Calculated properties

crystal & system & functional & remark & lattice thermal conductivity at 300 K with defect scattering from the mass difference only [W/m-K] & lattice thermal conductivity at 300 K with defect scattering from force-constant changes only [W/m-K] \\
\hline
4H-silicon carbide & La_Si, 1×10²⁰ neutral defects per cm³ on Si k sites of the 4H polytype, 1 unpaired electron each, orientationally averaged & PBEsol (partly with r²SCAN force constants) + T-matrix and Boltzmann transport & the same calculation in r2SCAN missed its lab check; leaves out scattering by the defect's spin or reorientation; from a small supercell, whose images affect the defect strongly; the force constants are rough; sensitive to a small gap between the defect's levels & 151 & 140 \\